Crystal; Symmetry; Method; G_H [GPa]; VRH Young's modulus [GPa]; Elastic tensor component C11 [GPa]; Elastic tensor component C12 [GPa]; Elastic tensor component C13 [GPa]
RbCdInCl₆; P312, No. 149; PBEsol; 6.39; 16.95; 34.09; 17.95; 11.12